Simulation summary

* Hf2ZrSnO8 [P1]: r2SCAN (remark: doubtful: the cell and its end members may not have kept one structure) mixing energy relative to HfZrO₄ and HfSnO₄ in the P21 structure 16.13 meV per atom